compound & system & method & remark & stable charge across the gap of β-Ga2O3 [e] \\
\hline
an O vacancy with added H and F near the interface of amorphous Al2O3 on β-Ga2O3(-201) & 1.1 Å into the β-Ga2O3 from interface 1 & HISS & one site in one model; shallow levels aren't counted; its depth differs with its charge & 2 \\